First-principles data

reactant complex of the gas-phase reaction Ru(EtCp)(dmpd) + Si(OH)4 → Ru(OSi(OH)3)(EtCp) + Hdmpd, singlet; second reactant: a molecular model of a silanol, in a model with no Si-H; surface modeled: silica; Hdmpd: 2,4-dimethyl-1,3-pentadiene, dmpd: 2,4-dimethylpentadienyl by ωB97X-D3(BJ) => H–C distance (bond formed in the reaction) 2.36 Å, Mayer bond order (MBO) of the H–C bond created during the reaction 0.00
Zn(C₂H₅)₂ + N₂H₄ → Zn(NH₂NH)(C₂H₅) + C₂H₆ protolysis transition state in the gas phase, singlet-state reaction by ωB97X-D3(BJ) => d(H–C) of the forming bond 1.45 Å, Mayer bond order of the incipient H···C bond 0.46
the gas-phase silylation CoCp(CO)2 + SiH4 → Co(SiH3)(CO)2 + CpH by ωB97X-D3(BJ) => distance between the newly bonded H and C atoms in the second product 1.11 Å, Mayer bond index for the H-C bond formed in the second product 0.92
reactant complex of the gas-phase protolysis Pt(CH3)2(cod) + HCOOH → Pt(HCOO)(CH3)(cod) + CH4, singlet; cod: 1,5-cyclooctadiene by ωB97X-D3(BJ) => H–C distance (bond formed in the reaction) 2.60 Å, Mayer bond order (MBO) of the H–C bond created during the reaction 0.00
gas-phase reaction Al(CH3CH(CH3)O)(CH3)2 + HOSiH2OSiH2OH → Al(OSiH2OSiH2OH)(CH3CH(CH3)O)(CH3) + CH4, second reactant: a molecular model of a pair of neighbouring silanols; surface modeled: silica by ωB97X-D3(BJ) => distance between the newly bonded H and C atoms in the second product 1.10 Å, Mayer bond index for the H-C bond formed in the second product 1.00
SiH₃CH₃ + HCl → SiH₃Cl + CH₄ protolysis transition state in the gas phase, singlet-state reaction by ωB97X-D3(BJ) => d(H–C) of the forming bond 1.25 Å, Mayer bond order of the incipient H···C bond 0.50
the reactant complex of the gas-phase protolysis Ir(MeCp)(cod) + HCOOH → Ir(HCOO)(cod) + MeCpH, singlet; MeCpH: 1-methylcyclopentadiene, cod: 1,5-cyclooctadiene by ωB97X-D3(BJ) => H–C distance (bond formed in the reaction) 2.69 Å, Mayer bond order (MBO) of the H–C bond created during the reaction 0.03
product complex of the gas-phase protolysis Ru(EtCp)2 + N2H4 → Ru(NH2NH)(EtCp) + EtCpH, singlet; EtCpH: 1-ethylcyclopentadiene by ωB97X-D3(BJ) => H–C distance (bond formed in the reaction) 1.10 Å, Mayer bond order (MBO) of the H–C bond created during the reaction 0.90
transition state of the gas-phase protolysis Pt(MeCp)(CH3)3 + H2O2 → Pt(MeCp)(CH3)2(OOH) + CH4, singlet-state reaction by ωB97X-D3(BJ) => d(H–C) of the forming bond 1.36 Å, Mayer bond order of the incipient H···C bond 0.50
transition state of the gas-phase reaction Hf(CH3O)(MeCp)2(CH3) + B(OH)(OSiH3)2 → Hf(OB(OSiH3)2)(CH3O)(MeCp)(CH3) + MeCpH, singlet path; second reactant: a molecular model of boron's hydroxyl; surface modeled: silica; MeCpH: 1-methylcyclopentadiene by ωB97X-D3(BJ) => d(H–C) of the forming bond 1.36 Å, Mayer bond order of the incipient H···C bond 0.53
the gas-phase reaction Al(CH3)3 + B(OH)(OSiH3)2 → Al(OB(OSiH3)2)(CH3)2 + CH4, second reactant: a molecular model of boron's hydroxyl; surface modeled: silica by ωB97X-D3(BJ) => distance between the newly bonded H and C atoms in the second product 1.10 Å, Mayer bond index for the H-C bond formed in the second product 1.00
transition state of the gas-phase reaction Ru(C2H5)Cp(CO)2 + HOSiH2OSiH2OH → Ru(OSiH2OSiH2OH)Cp(CO)2 + C2H6, singlet path, step 2 of 2; second reactant: a molecular model of a pair of neighbouring silanols; surface modeled: silica by ωB97X-D3(BJ) => H–C distance (bond formed in the reaction) 1.12 Å, Mayer bond order (MBO) of the H–C bond created during the reaction 0.82
transition state for formation of Ti(SiH₃)Cl₃ and CH₄ from Ti(CH₃)Cl₃ and SiH₄ by homogeneous vapor-phase silylation, singlet-state reaction by ωB97X-D3(BJ) => d(H–C) of the forming bond 1.43 Å, Mayer bond order of the incipient H···C bond 0.36
reactant complex of the gas-phase reaction Al(CH3CH(CH3)O)(CH3)2 + Si(NH2)(OSiH3)3 → Al(NHSi(OSiH3)3)(CH3CH(CH3)O)(CH3) + CH4, singlet; second reactant: a molecular model of an amino group on oxide; surface modeled: silicon oxynitride by ωB97X-D3(BJ) => H–C distance (bond formed in the reaction) 2.97 Å, Mayer bond order (MBO) of the H–C bond created during the reaction 0.00
transition state of the gas-phase protolysis Ni(CH2CHCH2)Cp + N2H4 → Ni(CH2CHCH2)(NH2NH) + CpH, singlet-state reaction by ωB97X-D3(BJ) => d(H–C) of the forming bond 1.21 Å, Mayer bond order of the incipient H···C bond 0.68
product complex of the gas-phase silylation MoCp(CO)2(NO) + SiH4 → Mo(SiH3)(CO)2(NO) + CpH, singlet state by ωB97X-D3(BJ) => H–C distance (bond formed in the reaction) 1.10 Å, Mayer bond order (MBO) of the H–C bond created during the reaction 0.94
product complex of the gas-phase silylation Ru(EtCp)(dmpd) + SiH4 → Ru(EtCp)(SiH3) + Hdmpd, singlet; Hdmpd: 2,4-dimethyl-1,3-pentadiene, dmpd: 2,4-dimethylpentadienyl by ωB97X-D3(BJ) => H–C distance (bond formed in the reaction) 1.10 Å, Mayer bond order (MBO) of the H–C bond created during the reaction 0.96
the reactant complex of the gas-phase reaction Al(CH3)3 + SiH3NHSiH3 → Al(N(SiH3)2)(CH3)2 + CH4, singlet; second reactant: a molecular model of an imide bridge; surface modeled: silicon nitride by ωB97X-D3(BJ) => H–C distance (bond formed in the reaction) 2.92 Å, Mayer bond order (MBO) of the H–C bond created during the reaction 0.00
transition state for formation of Ga(C₂H₅)₂(SiH₃) and C₂H₆ from Ga(C₂H₅)₃ and SiH₄ by homogeneous vapor-phase silylation, singlet-state reaction by ωB97X-D3(BJ) => d(H–C) of the forming bond 1.55 Å, Mayer bond order of the incipient H···C bond 0.28
the reactant complex of the gas-phase addition MoO2F2 + HCHO → Mo(HCOO)(OH)F2, singlet by ωB97X-D3(BJ) => r(H–C) of the scissile bond 1.11 Å, Mayer bond order (MBO) of the H–C bond cleaved during the reaction 0.93, H–O distance (bond formed in the reaction) 2.32 Å, Mayer bond order (MBO) of the H–O bond created during the reaction 0.00, C–O distance (bond formed in the reaction) 3.51 Å, Mayer bond order (MBO) of the C–O bond created during the reaction 0.00
the transition state of the gas-phase protolysis Co(CH2CHCH2)(CO)3 + HCl → CoCl(CO)3 + CH3CHCH2, singlet path by ωB97X-D3(BJ) => d(H–C) of the forming bond 1.47 Å, Mayer bond order of the incipient H···C bond 0.37
transition state of the gas-phase silylation RuCp2 + SiH4 → Ru(SiH3)Cp + CpH, elementary reaction 2 of 2 in the spin-singlet route by ωB97X-D3(BJ) => H–C distance (bond formed in the reaction) 1.60 Å, Mayer bond order (MBO) of the H–C bond created during the reaction 0.36
Ga(CH₃)₃ + N₂H₄ → Ga(NH₂NH)(CH₃)₂ + CH₄ protolysis transition state in the gas phase, singlet-state reaction by ωB97X-D3(BJ) => d(H–C) of the forming bond 1.42 Å, Mayer bond order of the incipient H···C bond 0.48
the product complex of the gas-phase protolysis MoCp(CO)2(NO) + HCl → MoCl(CO)2(NO) + CpH, singlet by ωB97X-D3(BJ) => H–C distance (bond formed in the reaction) 1.10 Å, Mayer bond order (MBO) of the H–C bond created during the reaction 0.92
the product complex of the gas-phase protolysis Ir(CH2CHCH2)(CO)3 + HCOOH → Ir(HCOO)(CO)3 + CH3CHCH2, singlet by ωB97X-D3(BJ) => H–C distance (bond formed in the reaction) 1.10 Å, Mayer bond order (MBO) of the H–C bond created during the reaction 0.97
transition state of the gas-phase protolysis Rh(EtCp)(CO)2 + HI → RhI(CO)2 + EtCpH, singlet path; EtCpH: 1-ethylcyclopentadiene by ωB97X-D3(BJ) => d(H–C) of the forming bond 1.36 Å, Mayer bond order of the incipient H···C bond 0.45
the gas-phase reaction Ru(EtCp)(dmpd) + Si(OH)4 → Ru(OSi(OH)3)(EtCp) + Hdmpd, second reactant: a molecular model of a silanol, in a model with no Si-H; surface modeled: silica; Hdmpd: 2,4-dimethyl-1,3-pentadiene, dmpd: 2,4-dimethylpentadienyl by ωB97X-D3(BJ) => distance between the newly bonded H and C atoms in the second product 1.10 Å, Mayer bond index for the H-C bond formed in the second product 0.96
transition state of the gas-phase reaction Hf(CH3O)(MeCp)2(CH3) + SiH3OH → Hf(OSiH3)(CH3O)(MeCp)2 + CH4, singlet path; second reactant: a molecular model of a lone silanol, in its smallest model; surface modeled: silica by ωB97X-D3(BJ) => d(H–C) of the forming bond 1.50 Å, Mayer bond order of the incipient H···C bond 0.32
transition state of the gas-phase protolysis Rh(cod)Cp + HCl → Rh(cod)Cl + CpH, singlet path; cod: 1,5-cyclooctadiene by ωB97X-D3(BJ) => d(H–C) of the forming bond 1.22 Å, Mayer bond order of the incipient H···C bond 0.64
reactant complex of the gas-phase reaction Hf(CH3)2Cp2 + Si(OH)(OSiH3)3 → Hf(OSi(OSiH3)3)(CH3)2Cp + CpH, singlet; second reactant: a molecular model of a lone silanol; surface modeled: silica by ωB97X-D3(BJ) => H–C distance (bond formed in the reaction) 3.02 Å, Mayer bond order (MBO) of the H–C bond created during the reaction 0.00
reactant complex of the gas-phase reaction Hf(MeCp)2(CH3)2 + HOSiH2OSiH2OH → Hf(OSiH2OSiH2OH)(MeCp)2(CH3) + CH4, singlet; second reactant: a molecular model of a pair of neighbouring silanols; surface modeled: silica by ωB97X-D3(BJ) => H–C distance (bond formed in the reaction) 2.43 Å, Mayer bond order (MBO) of the H–C bond created during the reaction 0.05
reactant complex of the gas-phase reaction Al(CH3CH(CH3)O)(CH3)2 + SiH(OSiH3)3 → Al(Si(OSiH3)3)(CH3CH(CH3)O)(CH3) + CH4, singlet; second reactant: a molecular model of a hydride; surface modeled: silica by ωB97X-D3(BJ) => H–C distance (bond formed in the reaction) 3.64 Å, Mayer bond order (MBO) of the H–C bond created during the reaction 0.00